Simulation summary

* Cu5Ni2La5 in #12: r²SCAN principal component of the electric field gradient at the nickel site 5.24 ×10²¹ V/m², asymmetry parameter of the electric field gradient at Ni 0.40, absolute value of eQV_zz/h at the nickel nucleus 20.5 MHz, position of the highest-frequency peak in the nickel NQR spectrum 10.5 MHz
* TaV3C in Pnma: r²SCAN 5d-projected local density of states at the Fermi level per eV per tantalum atom 0.42, 3d-projected local density of states at the Fermi level per eV per vanadium atom 0.67, 2p-projected local density of states at the Fermi level per eV per carbon atom 0.042
* Ga2Rh4Sr3 in #12: r²SCAN principal component of the electric field gradient at the gallium site 12.2 ×10²¹ V/m², asymmetry parameter of the electric field gradient at Ga 0.40, absolute value of eQV_zz/h at the gallium nucleus 50.5 MHz, position of the highest-frequency peak in the gallium NQR spectrum 25.9 MHz
* PuLiKCl6 in #163: r2SCAN+U average Bader charge of K 0.89 e, average Bader charge of Li 0.92 e, average Bader charge of Pu 2.31 e, average Bader charge of Cl -0.69 e
* MnRb2SiTe4 in #121: r2SCAN+rVV10 principal component of the electric field gradient at the rubidium site 5.70 ×10²¹ V/m², asymmetry parameter of the electric field gradient at Rb 0.32, absolute value of eQV_zz/h at the rubidium nucleus 18.4 MHz, position of the highest-frequency peak in the rubidium NQR spectrum 9.36 MHz, principal component of the electric field gradient at the manganese site -2.29 ×10²¹ V/m², asymmetry parameter of the electric field gradient at Mn 0.00
* CuPd8La3 in #160: r²SCAN formation energy from the elements -0.70 eV atom⁻¹
* ZnPdY in #63: r²SCAN principal component of the electric field gradient at the zinc site 5.13 ×10²¹ V/m², asymmetry parameter of the electric field gradient at Zn 0.78, absolute value of eQV_zz/h at the zinc nucleus 15.1 MHz, position of the highest-frequency peak in the zinc NQR spectrum 4.15 MHz
* Ga8Ru3Y3 in #71: r²SCAN 400–700 nm absorption cross section per volume of a sphere in water in the small-particle limit 14 μm²/μm³, 700–1350 nm absorption cross section per volume of a sphere in water in the small-particle limit 5.5 μm²/μm³
* Y6ZrS8 in Fm-3m: r²SCAN average Bader charge of Y 1.81 e, average Bader charge of Zr 1.74 e, average Bader charge of S -1.58 e
* BiIn2Pt8 in #123: r²SCAN DOS at EF 0.46 per eV per atom
* Ni2PbF6 in #162: r2SCAN+U ab-plane effective electron mass 7.1 m₀, conduction-band effective mass along c 5.6 m₀
* Ir3Ca3Si8 in #216: r²SCAN per-atom electron population of the occupied Ir(5d) states 8.2, occupied Ir 5d band centre relative to EF -3.17 eV, per-atom electron population of the occupied Si(3p) states 2.9, occupied Si 3p band centre relative to EF -3.60 eV
* BiCaTlI6 in #149: r2SCAN shifted to the HSE06 gap with spin–orbit coupling long-wavelength index of refraction 2.37, high-frequency dielectric constant 5.60, refractive index at 589 nm 2.88, static electronic birefringence 0.005, birefringence at 589 nm 0.072, direct-transition absorption onset at α = 1 × 10⁴ cm⁻¹ 2.14 eV
* OsZrSr2O6 in #12: r²SCAN average spin moment ms per Os site including the moments it induces 1.99 Bohr magnetons
* In5RhPr in #123: r²SCAN bare conduction-electron plasma energy Ep 4.87 eV, lowest of the three principal unscreened plasma energies 4.13 eV, lowest plasmon energy 12.25 eV, solar absorptance at zero transmittance 40 %, T_vis of a 10 nm film 17 %, width of the hyperbolic frequency range 0.00 eV
* PbKRb2Br6 in #14: r2SCAN+rVV10 principal component of the electric field gradient at the rubidium site -1.82 ×10²¹ V/m², asymmetry parameter of the electric field gradient at Rb 0.53, absolute value of eQV_zz/h at the rubidium nucleus 5.87 MHz, position of the highest-frequency peak in the rubidium NQR spectrum 3.07 MHz, principal component of the electric field gradient at the potassium site 0.64 ×10²¹ V/m², asymmetry parameter of the electric field gradient at K 0.13
* CuIrLaSi2 in #119: r²SCAN shortest Cu–Si distance 2.42 Å, shortest Ir–Si distance 2.42 Å, shortest La–Si distance 3.20 Å
* C11H12F3NO2 in P21: r2SCAN+rVV10 electron effective mass along b 2.2 m₀, me* at 4° from the ab-plane normal 28 m₀
* PdHBr4 in #15: r2SCAN+rVV10 worst-axis ρ0λ 127 ×10⁻¹⁶ Ω m², current spin polarisation P 100 %
* Al4Ga3V2 in #12: r²SCAN real permittivity ε′ at 633 nm 17, imaginary part of the dielectric function at 633 nm 33
* PdNi4CeH7 in #216: r²SCAN plasmonic FOM (−Re ε/Im ε) at 633 nm 0.27, solar absorptance at zero transmittance 47 %, T_vis of a 10 nm film 37 %, average interband ε₂ between 800 and 2500 nm 35
* Ni3Rh3Pt in R-3: r²SCAN Js 0.68 T, spin polarisation P(EF) -32 %
* VCr4CuSe8 in #216: r²SCAN average Bader volume per Cu atom 15.6 Å^3, average Bader volume per Cr atom 10.8 Å^3, average Bader volume per V atom 13.1 Å^3, average Bader volume per Se atom 27.3 Å^3
* Pd3SrSi in #129: r²SCAN bare conduction-electron plasma energy Ep 3.59 eV, lowest of the three principal unscreened plasma energies 3.24 eV, lowest plasmon energy 11.57 eV, plasmonic FOM (−Re ε/Im ε) at 633 nm 0.16, solar absorptance at zero transmittance 42 %, T_vis of a 10 nm film 28 %